At the strained cells' stresses (r2SCAN) level, ZrCuSiAs-type LaZnAsO [P4/nmm] shows a longitudinal elastic constant cl (input to AMSET) of 132 GPa.

At the strained cells' stresses (r2SCAN) level, AgAlHg2Te4 [I-42m] (temperature: 300, bands: hse06, carriers: electrons, doping: 19) shows a longitudinal elastic constant cl (input to AMSET) of 62 GPa.